Q: What does DFT (r2SCAN) give for Cd3IrO6 in R3 (remark: the magnetic order is undecided)?
A: The highest magnetic moment on any atom is 1.08 μ_B and the spontaneous magnetization is 0.00 T.

Q: What does DFT (r2SCAN) give for Na2Ni3Mn2Sn2O10 in P-1?
A: The highest magnetic moment on any atom is 4.17 μ_B, the spontaneous magnetization is 0.00 T and the energy gain of the FM state over the most stable alternative spin configuration is -70 meV per magnetic atom.

Q: What does r²SCAN+rVV10 give for IrSb2O5 in Pc (remark: the magnetic order is undecided)?
A: The highest magnetic moment on any atom is 0.17 μ_B, the spontaneous magnetization is 0.01 T, the magnitude of the spin polarization at the Fermi level is 1 % and the energy gain of the FM state over the most stable alternative spin configuration is 1 meV per magnetic atom.

Task: estimate the DFT (r2SCAN) result for TiBe3O in P3 (remark: the magnetic order is undecided).
Answer: highest magnetic moment on any atom 0.91 μ_B, spontaneous magnetization 0.29 T, magnitude of the spin polarization at the Fermi level 27 % and energy gain of the FM state over the most stable alternative spin configuration 0.0 meV per magnetic atom

Task: estimate the DFT (r2SCAN) result for Ti7Si3 in I4.
Answer: highest magnetic moment on any atom 0.41 μ_B, spontaneous magnetization 0.00 T, magnitude of the spin polarization at the Fermi level 0.00 % and energy gain of the FM state over the most stable alternative spin configuration -9 meV per magnetic atom

Q: What does DFT (PBEsol) give for La2MnGa10 in I4/mmm?
A: The highest magnetic moment on any atom is 2.39 μ_B, the spontaneous magnetization is 0.11 T, the magnitude of the spin polarization at the Fermi level is 42 % and the energy gain of the FM state over the most stable alternative spin configuration is 15 meV per magnetic atom.

Task: estimate the r²SCAN+rVV10 result for ScMoSbO6 in Pc.
Answer: highest magnetic moment on any atom 0.56 μ_B and spontaneous magnetization 0.00 T

Q: What does r²SCAN+U give for MgCoB2O5 in P-1 (remark: the magnetic order is undecided)?
A: The highest magnetic moment on any atom is 2.62 μ_B and the energy gain of the FM state over the most stable alternative spin configuration is -0.5 meV per magnetic atom.

Task: estimate the r²SCAN+U result for Mo3O5 in P2_1/c.
Answer: highest magnetic moment on any atom 1.64 μ_B and energy gain of the FM state over the most stable alternative spin configuration -134 meV per magnetic atom

Q: What does DFT (PBEsol) give for LiFe3PdAl5 in R3m (remark: the magnetic order is undecided)?
A: The highest magnetic moment on any atom is 1.10 μ_B, the spontaneous magnetization is 0.20 T, the magnitude of the spin polarization at the Fermi level is 61 % and the energy gain of the FM state over the most stable alternative spin configuration is 3 meV per magnetic atom.

Task: estimate the DFT (r2SCAN) result for Lu2RuO6 in P-1.
Answer: highest magnetic moment on any atom 0.79 μ_B, spontaneous magnetization 0.00 T and energy gain of the FM state over the most stable alternative spin configuration -102 meV per magnetic atom

Q: What does DFT (r2SCAN) give for Nb7Fe8Sb8 in F-43m?
A: The highest magnetic moment on any atom is 1.62 μ_B, the spontaneous magnetization is 0.00 T, the magnitude of the spin polarization at the Fermi level is 0.00 % and the energy gain of the FM state over the most stable alternative spin configuration is -18 meV per magnetic atom.

Task: estimate the DFT (r2SCAN) result for Mn3Pd in Immm.
Answer: highest magnetic moment on any atom 3.93 μ_B, spontaneous magnetization 0.00 T, magnitude of the spin polarization at the Fermi level 0.00 % and energy gain of the FM state over the most stable alternative spin configuration -284 meV per magnetic atom

Task: estimate the r²SCAN+U result for ZrV2O6 in C2/m.
Answer: highest magnetic moment on any atom 0.76 μ_B, spontaneous magnetization 0.00 T and energy gain of the FM state over the most stable alternative spin configuration -11 meV per magnetic atom

Task: estimate the DFT (r2SCAN) result for MgNi2Pd9Te2 in P4/mmm (remark: the magnetic order is undecided).
Answer: highest magnetic moment on any atom 1.31 μ_B, spontaneous magnetization 0.11 T and magnitude of the spin polarization at the Fermi level 3 %

Task: estimate the DFT (r2SCAN) result for Co2MnO5(OH) in Cm (remark: the magnetic order is undecided).
Answer: highest magnetic moment on any atom 2.37 μ_B, spontaneous magnetization 0.00 T and energy gain of the FM state over the most stable alternative spin configuration -19 meV per magnetic atom

Task: estimate the r²SCAN+U result for InGaV2O6 in Pna2_1.
Answer: highest magnetic moment on any atom 1.50 μ_B and energy gain of the FM state over the most stable alternative spin configuration -15 meV per magnetic atom

Task: estimate the r²SCAN+U result for CuFeTaO4F2 in Pna2_1.
Answer: highest magnetic moment on any atom 3.90 μ_B, spontaneous magnetization 0.00 T and energy gain of the FM state over the most stable alternative spin configuration -45 meV per magnetic atom

Task: estimate the DFT (r2SCAN) result for Zn2InO4 in P2/m.
Answer: highest magnetic moment on any atom 0.57 μ_B, spontaneous magnetization 0.00 T and energy gain of the FM state over the most stable alternative spin configuration -7 meV per magnetic atom

Q: What does DFT (r2SCAN) give for Ca2NiCoN2 in P42/mcm?
A: The highest magnetic moment on any atom is 1.19 μ_B, the spontaneous magnetization is 0.00 T, the magnitude of the spin polarization at the Fermi level is 0.00 % and the energy gain of the FM state over the most stable alternative spin configuration is -10 meV per magnetic atom.

Task: estimate the DFT (r2SCAN) result for ScTiVN3 in Imm2.
Answer: highest magnetic moment on any atom 1.55 μ_B, spontaneous magnetization 0.00 T and energy gain of the FM state over the most stable alternative spin configuration -197 meV per magnetic atom

Q: What does r²SCAN+U give for CoMnIn2O6 in Pm (remark: the magnetic order is undecided)?
A: The highest magnetic moment on any atom is 3.30 μ_B, the spontaneous magnetization is 0.41 T, the magnitude of the spin polarization at the Fermi level is 97 % and the energy gain of the FM state over the most stable alternative spin configuration is -4 meV per magnetic atom.

Q: What does DFT (r2SCAN) give for LiVMo2N4 in Pnnm?
A: The highest magnetic moment on any atom is 1.41 μ_B, the spontaneous magnetization is 0.00 T and the energy gain of the FM state over the most stable alternative spin configuration is -16 meV per magnetic atom.

Q: What does DFT (r2SCAN) give for Ag2CuSO3F4 in P1 (remark: the magnetic order is undecided)?
A: The highest magnetic moment on any atom is 0.72 μ_B, the spontaneous magnetization is 0.08 T and the energy gain of the FM state over the most stable alternative spin configuration is -1 meV per magnetic atom.

Task: estimate the DFT (r2SCAN) result for Li2RuNbO6 in Pc.
Answer: highest magnetic moment on any atom 1.31 μ_B, spontaneous magnetization 0.00 T and energy gain of the FM state over the most stable alternative spin configuration -135 meV per magnetic atom

Q: What does r²SCAN+U give for TiVO4 in P2_1 (remark: the magnetic order is undecided)?
A: The highest magnetic moment on any atom is 0.80 μ_B, the spontaneous magnetization is 0.19 T and the energy gain of the FM state over the most stable alternative spin configuration is 0.0 meV per magnetic atom.

Task: estimate the DFT (r2SCAN) result for CaCr2Bi2 in P-3m1.
Answer: highest magnetic moment on any atom 3.86 μ_B, spontaneous magnetization 0.66 T, magnitude of the spin polarization at the Fermi level 100 % and energy gain of the FM state over the most stable alternative spin configuration 20 meV per magnetic atom

Task: estimate the DFT (r2SCAN) result for LaFeGe in P-6m2.
Answer: highest magnetic moment on any atom 2.89 μ_B, spontaneous magnetization 0.00 T, magnitude of the spin polarization at the Fermi level 0.00 % and energy gain of the FM state over the most stable alternative spin configuration -36.4 meV per magnetic atom

Task: estimate the r²SCAN+U result for Zn2FeScO5 in Pc.
Answer: highest magnetic moment on any atom 3.81 μ_B, spontaneous magnetization 0.00 T and energy gain of the FM state over the most stable alternative spin configuration -129 meV per magnetic atom

Task: estimate the r²SCAN+U result for ZnSc2CrO6 in P2_1/c (remark: the magnetic order is undecided).
Answer: highest magnetic moment on any atom 1.62 μ_B, spontaneous magnetization 0.21 T and energy gain of the FM state over the most stable alternative spin configuration 0.0 meV per magnetic atom

Task: estimate the DFT (r2SCAN) result for Fe3Ni24AlSi4 in Pm-3m.
Answer: highest magnetic moment on any atom 3.22 μ_B, spontaneous magnetization 0.66 T, magnitude of the spin polarization at the Fermi level 60 % and energy gain of the FM state over the most stable alternative spin configuration 40 meV per magnetic atom

Task: estimate the r²SCAN+U result for Gd3TiO6 in R-3.
Answer: highest magnetic moment on any atom 6.84 μ_B, spontaneous magnetization 0.00 T and energy gain of the FM state over the most stable alternative spin configuration -11 meV per magnetic atom